Computed values

Calculations on the reaction NH2* → NH* + H* on Ru(0001) precovered with 9.8 NH per nm² (1.02 nm² cell) with harmonic transition-state theory on RPBE//rev-vdW-DF2 (remark: the layer rearranges into a higher form than its reference, and a lower one may exist; the barrier may be too high, as the path starts above the reactants' lowest state) yield a log10 of the forward rate constant in s⁻¹ (200 °C) of 0.8, a log10 of the forward rate constant in s⁻¹ (300 °C) of 2.9 and a log10 of the forward rate constant in s⁻¹ (400 °C) of 4.5.
With harmonic transition-state theory on optB88-vdW//rev-vdW-DF2, we obtain for the reaction Al(N(CH3)2)2(CH3O)* → Al(N(CH3)2)(CH3O)* + N(CH3)2* on Al-terminated Al3Ta(110) (remark: the same calculation in rev-vdW-DF2 missed its lab check on barriers) a log10 of the forward rate constant in s⁻¹ (200 °C) of 4.6, a log10 of the forward rate constant in s⁻¹ (300 °C) of 6.3, a log10 of the forward rate constant in s⁻¹ (400 °C) of 7.5, a log10 of the backward rate constant in s⁻¹ (300 °C, per site at unit coverages) of 9.9 and a log10 of the reaction probability per collision from the gas (300 °C) of 0.0.
Calculations on the reaction SiCl2CH3* → CH3* + SiCl2* on Si-terminated IrSi(011) (axes b < a < c) with harmonic transition-state theory on rev-vdW-DF2 (remark: this method missed its lab check on barriers) yield a log10 of the forward rate constant in s⁻¹ (200 °C) of 2.8, a log10 of the forward rate constant in s⁻¹ (300 °C) of 4.5, a log10 of the forward rate constant in s⁻¹ (400 °C) of 5.7 and a log10 of the backward rate constant in s⁻¹ (300 °C, per site at unit coverages) of 0.5.
Calculations on MoOCl<sub>3</sub>_ads → MoOCl<sub>2</sub>_ads + Cl_ads on silicon-terminated tetragonal MoSi<sub>2</sub>(112) with harmonic transition-state theory on optB88-vdW//rev-vdW-DF2 (remark: the same calculation in rev-vdW-DF2 missed its lab check on barriers; it probably has a faster way to split) yield a log10 of the forward rate constant in s⁻¹ (200 °C) of 12.4, a log10 of the forward rate constant in s⁻¹ (300 °C) of 12.4, a log10 of the forward rate constant in s⁻¹ (400 °C) of 12.4, a log10 of the backward rate constant in s⁻¹ (300 °C, per site at unit coverages) of 3.9 and a log10 of the reaction probability per collision from the gas (300 °C) of 0.0.
With harmonic transition-state theory on rev-vdW-DF2, we obtain for the Al(C<sub>2</sub>H<sub>5</sub>)Br* → Al(C<sub>2</sub>H<sub>5</sub>)* + Br* step on the Al-terminated γ-TiAl(110) slab (remark: this method missed its lab check on barriers) a log10 of the forward rate constant in s⁻¹ (200 °C) of 11.2, a log10 of the forward rate constant in s⁻¹ (300 °C) of 11.4, a log10 of the forward rate constant in s⁻¹ (400 °C) of 11.5 and a log10 of the backward rate constant in s⁻¹ (300 °C, per site at unit coverages) of 12.0.
With harmonic transition-state theory on r2SCAN+rVV10//rev-vdW-DF2, we obtain for CNH* → NH* + C* on Si-terminated Mo<sub>5</sub>Si<sub>3</sub>(110) (remark: the same calculation in rev-vdW-DF2 missed its lab check on barriers) a log10 of the forward rate constant in s⁻¹ (200 °C) of -1.9, a log10 of the forward rate constant in s⁻¹ (300 °C) of 0.7, a log10 of the forward rate constant in s⁻¹ (400 °C) of 2.4 and a log10 of the backward rate constant in s⁻¹ (300 °C, per site at unit coverages) of -4.6.
With harmonic transition-state theory on RPBE//rev-vdW-DF2, we obtain for the reaction CH2OH* → CH2* + OH* on Si/Ti-terminated Ti5Si3(0001) (remark: its magnetic state may differ from rev-vdW-DF2's; the program warned about an electronic state) a log10 of the forward rate constant in s⁻¹ (200 °C) of 12.1, a log10 of the forward rate constant in s⁻¹ (300 °C) of 12.3, a log10 of the forward rate constant in s⁻¹ (400 °C) of 12.4 and a log10 of the backward rate constant in s⁻¹ (300 °C, per site at unit coverages) of -5.1.
With harmonic transition-state theory on rev-vdW-DF2, we obtain for the reaction SiH2I* → SiHI* + H* on Co/Si-terminated CoSi(100) (remark: this method missed its lab check on barriers) a log10 of the forward rate constant in s⁻¹ (200 °C) of 11.0, a log10 of the forward rate constant in s⁻¹ (300 °C) of 11.4 and a log10 of the forward rate constant in s⁻¹ (400 °C) of 11.7.
Calculations on the reaction AlH(CH3)2F* → AlH(CH3)2* + F* on Al/Rh-terminated RhAl(110) with harmonic transition-state theory on rev-vdW-DF2 (remark: this method missed its lab check on barriers; a pose with a barely broken bond is lower) yield a log10 of the forward rate constant in s⁻¹ (200 °C) of 5.3, a log10 of the forward rate constant in s⁻¹ (300 °C) of 6.6 and a log10 of the forward rate constant in s⁻¹ (400 °C) of 7.6.
Calculations on the reaction MoCp2Cl2* + AlH2* → MoCp2Cl* + AlH2Cl* on Mo(110) with harmonic transition-state theory on rev-vdW-DF2 (remark: this method missed its lab check on barriers; the path may rise further; the barrier may be far too high, as the path may not begin at the reactant's lowest pose; only an estimate, as no saddle converged) yield a log10 of the forward rate constant in s⁻¹ (200 °C, per site at unit coverages) of 2.5, a log10 of the forward rate constant in s⁻¹ (300 °C, per site at unit coverages) of 4.2, a log10 of the forward rate constant in s⁻¹ (400 °C, per site at unit coverages) of 5.4 and a log10 of the backward rate constant in s⁻¹ (300 °C, per site at unit coverages) of -22.2.
Calculations on NH<sub>3</sub>* dissociation to NH<sub>2</sub>* and H* on NiSi(010) with mixed Ni/Si termination (indexed with b < a < c) with harmonic transition-state theory on optB88-vdW//rev-vdW-DF2 (remark: the same calculation in rev-vdW-DF2 missed its lab check on barriers) yield a log10 of the forward rate constant in s⁻¹ (200 °C) of 8.0, a log10 of the forward rate constant in s⁻¹ (300 °C) of 8.8, a log10 of the forward rate constant in s⁻¹ (400 °C) of 9.4, a log10 of the backward rate constant in s⁻¹ (300 °C, per site at unit coverages) of 5.2 and a log10 of the reaction probability per collision from the gas (300 °C) of 0.0.
With harmonic transition-state theory on r2SCAN+rVV10//rev-vdW-DF2, we obtain for the reaction CH4* → CH3* + H* on Al/Ni-terminated NiAl(110) precovered with 8.5 CH3 per nm² (supercell area of 0.94 nm²) (remark: the same calculation in rev-vdW-DF2 missed its lab check on clean surfaces' barriers; the barrier may be too high, as the path starts above the reactants' lowest state) a log10 of the forward rate constant in s⁻¹ (200 °C) of -13.4, a log10 of the forward rate constant in s⁻¹ (300 °C) of -9.4, a log10 of the forward rate constant in s⁻¹ (400 °C) of -6.5, a log10 of the backward rate constant in s⁻¹ (300 °C, per site at unit coverages) of 6.5 and a log10 of the reaction probability per collision from the gas (300 °C, if the layer doesn't block it) of -21.0.
With harmonic transition-state theory on rev-vdW-DF2, we obtain for the reaction Rh(cod)(Cp)* → Rh(Cp)* + cod* on Rh(111) precovered with 5.1 O per nm² (1.57 nm² cell, cod: 1,5-cyclooctadiene) (remark: this method missed its lab check on clean surfaces' barriers; DFT didn't follow the whole path; may be too fast, as any rise to the separated fragments isn't counted) a log10 of the forward rate constant in s⁻¹ (200 °C) of -5.1, a log10 of the forward rate constant in s⁻¹ (300 °C) of -2.0 and a log10 of the forward rate constant in s⁻¹ (400 °C) of 0.2.
Calculations on the reaction CH3CH(CH3)NH* → CH3CH(CH3)N* + H* on Si-terminated CoSi2(111) with harmonic transition-state theory on optB88-vdW//rev-vdW-DF2 (remark: the same calculation in rev-vdW-DF2 missed its lab check on barriers) yield a log10 of the forward rate constant in s⁻¹ (200 °C) of -0.7, a log10 of the forward rate constant in s⁻¹ (300 °C) of 1.8, a log10 of the forward rate constant in s⁻¹ (400 °C) of 3.5 and a log10 of the backward rate constant in s⁻¹ (300 °C, per site at unit coverages) of 6.7.
With harmonic transition-state theory on r2SCAN+rVV10//rev-vdW-DF2, we obtain for the reaction Al(acac)I2* → Al(acac)I* + I* on Al/Sc-terminated Al3Sc(111) (acac: acetylacetonate) (remark: the same calculation in rev-vdW-DF2 missed its lab check on barriers) a log10 of the forward rate constant in s⁻¹ (200 °C) of 10.7, a log10 of the forward rate constant in s⁻¹ (300 °C) of 11.0, a log10 of the forward rate constant in s⁻¹ (400 °C) of 11.2, a log10 of the backward rate constant in s⁻¹ (300 °C, per site at unit coverages) of 9.9 and a log10 of the reaction probability per collision from the gas (300 °C) of 0.0.
With harmonic transition-state theory on RPBE//rev-vdW-DF2, we obtain for the dissociation of C<sub>2</sub>H<sub>4</sub>* into CH<sub>2</sub>CH* and H* on N-terminated ε-TaN(10-11) a log10 of the forward rate constant in s⁻¹ (200 °C) of 5.7, a log10 of the forward rate constant in s⁻¹ (300 °C) of 6.9, a log10 of the forward rate constant in s⁻¹ (400 °C) of 7.8, a log10 of the backward rate constant in s⁻¹ (300 °C, per site at unit coverages) of 5.0 and a log10 of the reaction probability per collision from the gas (300 °C) of 0.0.
With harmonic transition-state theory on r2SCAN+rVV10//rev-vdW-DF2, we obtain for CH<sub>3</sub>NHCH* → CH<sub>3</sub>NHC* + H* on Al/Co-terminated CoAl(110) (remark: the same calculation in rev-vdW-DF2 missed its lab check on barriers; the saddle is mainly another motion than the bond's breaking; the slab's lower magnetic state isn't used) a log10 of the forward rate constant in s⁻¹ (200 °C) of 9.5, a log10 of the forward rate constant in s⁻¹ (300 °C) of 10.2, a log10 of the forward rate constant in s⁻¹ (400 °C) of 10.7 and a log10 of the backward rate constant in s⁻¹ (300 °C, per site at unit coverages) of -1.1.
Calculations on the reaction TiCl4* + SiCl3* → TiCl3* + SiCl4* on Si-terminated C54-TiSi2(111) with harmonic transition-state theory on optB88-vdW//rev-vdW-DF2 (remark: the same calculation in rev-vdW-DF2 missed its lab check on barriers; further bonds break past the saddle) yield a log10 of the forward rate constant in s⁻¹ (200 °C, per site at unit coverages) of 2.9, a log10 of the forward rate constant in s⁻¹ (300 °C, per site at unit coverages) of 4.6, a log10 of the forward rate constant in s⁻¹ (400 °C, per site at unit coverages) of 5.9 and a log10 of the backward rate constant in s⁻¹ (300 °C, per site at unit coverages) of 9.0.
Calculations on the elementary step CH<sub>2</sub>C(CH<sub>2</sub>)C(CH<sub>2</sub>)CH<sub>2</sub>* + * → CH<sub>2</sub>C(CH)C(CH<sub>2</sub>)CH<sub>2</sub>* + H* on RuAl(100) with Al termination with harmonic transition-state theory on RPBE//rev-vdW-DF2 yield a log10 of the forward rate constant in s⁻¹ (200 °C) of -6.3, a log10 of the forward rate constant in s⁻¹ (300 °C) of -2.9, a log10 of the forward rate constant in s⁻¹ (400 °C) of -0.6 and a log10 of the backward rate constant in s⁻¹ (300 °C, per site at unit coverages) of 7.4.
With harmonic transition-state theory on r2SCAN+rVV10//rev-vdW-DF2, we obtain for CH<sub>3</sub>CCH_ad → CH<sub>2</sub>CCH_ad + H_ad on PtSi (011) (Si-terminated, axes b < a < c) (remark: the same calculation in rev-vdW-DF2 missed its lab check on barriers; no saddle, as the path falls straight to the products) a log10 of the forward rate constant in s⁻¹ (200 °C) of -1.4, a log10 of the forward rate constant in s⁻¹ (300 °C) of 1.2, a log10 of the forward rate constant in s⁻¹ (400 °C) of 3.0, a log10 of the backward rate constant in s⁻¹ (300 °C, per site at unit coverages) of 3.1 and a log10 of the reaction probability per collision from the gas (300 °C) of 0.0.
With harmonic transition-state theory on RPBE//rev-vdW-DF2, we obtain for RhH(PF<sub>3</sub>)<sub>2</sub>* -> Rh(PF<sub>3</sub>)<sub>2</sub>* + H* on RhSi(011) with the MnP structure, Si-terminated, in the b < a < c setting a log10 of the forward rate constant in s⁻¹ (200 °C) of 9.6, a log10 of the forward rate constant in s⁻¹ (300 °C) of 10.3, a log10 of the forward rate constant in s⁻¹ (400 °C) of 10.8 and a log10 of the backward rate constant in s⁻¹ (300 °C, per site at unit coverages) of 11.6.
With harmonic transition-state theory on rev-vdW-DF2, we obtain for the dissociation of adsorbed CHCHCHCHCO into adsorbed CCHCHCHCO and H on Co(0001) (remark: this method missed its lab check on barriers) a log10 of the forward rate constant in s⁻¹ (200 °C) of 10.1, a log10 of the forward rate constant in s⁻¹ (300 °C) of 10.7, a log10 of the forward rate constant in s⁻¹ (400 °C) of 11.1 and a log10 of the backward rate constant in s⁻¹ (300 °C, per site at unit coverages) of 9.0.
With harmonic transition-state theory on rev-vdW-DF2, we obtain for the reaction Ru(tmm)(CO)3* → Ru(CO)3* + tmm* on Ru/Si-terminated CsCl-type RuSi(110) (tmm: trimethylenemethane) (remark: this method missed its lab check on barriers; the saddle is mainly another motion than the bond's breaking) a log10 of the forward rate constant in s⁻¹ (200 °C) of -2.5, a log10 of the forward rate constant in s⁻¹ (300 °C) of 0.0, a log10 of the forward rate constant in s⁻¹ (400 °C) of 1.8, a log10 of the backward rate constant in s⁻¹ (300 °C, per site at unit coverages) of -16.7 and a log10 of the reaction probability per collision from the gas (300 °C) of -12.8.
Calculations on the reaction Mo(N(CH3)2)* + H* → Mo* + HN(CH3)2* on Si-terminated Mo3Si(110) with harmonic transition-state theory on optB88-vdW//rev-vdW-DF2 (remark: the same calculation in rev-vdW-DF2 missed its lab check on barriers; the saddle is only one stage's, and another may be higher; DFT didn't follow the whole path) yield a log10 of the forward rate constant in s⁻¹ (200 °C, per site at unit coverages) of -0.6, a log10 of the forward rate constant in s⁻¹ (300 °C, per site at unit coverages) of 1.9, a log10 of the forward rate constant in s⁻¹ (400 °C, per site at unit coverages) of 3.8 and a log10 of the backward rate constant in s⁻¹ (300 °C, per site at unit coverages) of 4.6.
With harmonic transition-state theory on RPBE//rev-vdW-DF2, we obtain for the dissociation of adsorbed SiH<sub>2</sub>I into adsorbed SiH<sub>2</sub> and I on Cu(111) a log10 of the forward rate constant in s⁻¹ (200 °C) of 12.5, a log10 of the forward rate constant in s⁻¹ (300 °C) of 12.5, a log10 of the forward rate constant in s⁻¹ (400 °C) of 12.5 and a log10 of the backward rate constant in s⁻¹ (300 °C, per site at unit coverages) of 12.0.
Calculations on the reaction Ti(NH2)F2* → Ti(NH)F2* + H* on N/Ti-terminated TiN(100) with harmonic transition-state theory on r2SCAN+rVV10//rev-vdW-DF2 (remark: the same calculation in rev-vdW-DF2 missed its lab check on barriers) yield a log10 of the forward rate constant in s⁻¹ (200 °C) of 3.0, a log10 of the forward rate constant in s⁻¹ (300 °C) of 4.7, a log10 of the forward rate constant in s⁻¹ (400 °C) of 5.9 and a log10 of the backward rate constant in s⁻¹ (300 °C, per site at unit coverages) of 6.8.
With harmonic transition-state theory on r2SCAN+rVV10//rev-vdW-DF2, we obtain for the reaction SiH<sub>4</sub>* + I* → SiH<sub>3</sub>* + HI* on Si-terminated TaSi<sub>2</sub>(10-12) (remark: the same calculation in rev-vdW-DF2 missed its lab check on barriers; the surface itself rearranges; the barrier may be far too high, as the path may not begin at the reactant's lowest pose) a log10 of the forward rate constant in s⁻¹ (200 °C, per site at unit coverages) of -3.8, a log10 of the forward rate constant in s⁻¹ (300 °C, per site at unit coverages) of -0.7 and a log10 of the forward rate constant in s⁻¹ (400 °C, per site at unit coverages) of 1.6.
With harmonic transition-state theory on optB88-vdW//rev-vdW-DF2, we obtain for ring cleavage of surface-bound cyclo[C(CH)CCHCHCH] to give the open-chain species CHCCHCHCHC* on Pt(111) (remark: the same calculation in rev-vdW-DF2 missed its lab check on barriers) a log10 of the forward rate constant in s⁻¹ (200 °C) of 3.2, a log10 of the forward rate constant in s⁻¹ (300 °C) of 5.0, a log10 of the forward rate constant in s⁻¹ (400 °C) of 6.3 and a log10 of the backward rate constant in s⁻¹ (300 °C) of 0.0.
Calculations on the reaction Ni(acac)* + H* → Ni* + Hacac* on Ni(111) (Hacac: acetylacetone (enol), acac: acetylacetonate) with harmonic transition-state theory on rev-vdW-DF2 (remark: this method missed its lab check on barriers; the saddle is only one stage's, and another may be higher; DFT didn't follow the whole path) yield a log10 of the forward rate constant in s⁻¹ (200 °C, per site at unit coverages) of -2.5, a log10 of the forward rate constant in s⁻¹ (300 °C, per site at unit coverages) of -0.1, a log10 of the forward rate constant in s⁻¹ (400 °C, per site at unit coverages) of 1.7 and a log10 of the backward rate constant in s⁻¹ (300 °C, per site at unit coverages) of 8.8.
With harmonic transition-state theory on RPBE//rev-vdW-DF2, we obtain for CH<sub>3</sub>CH(CH<sub>3</sub>)NCHCNC(CH<sub>2</sub>)CH<sub>3</sub>_ad → CH<sub>3</sub>CH(CH<sub>2</sub>)NCHCNC(CH<sub>2</sub>)CH<sub>3</sub>_ad + H_ad on δ-Ni<sub>2</sub>Si (100) (Ni-terminated, axes b < a < c) a log10 of the forward rate constant in s⁻¹ (200 °C) of -2.1, a log10 of the forward rate constant in s⁻¹ (300 °C) of 0.3, a log10 of the forward rate constant in s⁻¹ (400 °C) of 2.0 and a log10 of the backward rate constant in s⁻¹ (300 °C, per site at unit coverages) of 9.3.
With harmonic transition-state theory on r2SCAN+rVV10//rev-vdW-DF2, we obtain for the reaction CHCHCHCHCHCHCHC* → CHCHCHCH* + CHCHCHC* on Al-terminated θ-CuAl2(001) (remark: the same calculation in rev-vdW-DF2 missed its lab check on barriers) a log10 of the forward rate constant in s⁻¹ (200 °C) of -2.1, a log10 of the forward rate constant in s⁻¹ (300 °C) of 0.6, a log10 of the forward rate constant in s⁻¹ (400 °C) of 2.6 and a log10 of the backward rate constant in s⁻¹ (300 °C, per site at unit coverages) of 2.9.
Calculations on the fragmentation of adsorbed CH<sub>2</sub>NCH<sub>2</sub> into CH<sub>2</sub>N and CH<sub>2</sub> adspecies on Si-terminated NiSi<sub>2</sub>(111) with harmonic transition-state theory on RPBE//rev-vdW-DF2 yield a log10 of the forward rate constant in s⁻¹ (200 °C) of 2.6, a log10 of the forward rate constant in s⁻¹ (300 °C) of 4.7, a log10 of the forward rate constant in s⁻¹ (400 °C) of 6.2 and a log10 of the backward rate constant in s⁻¹ (300 °C, per site at unit coverages) of 3.3.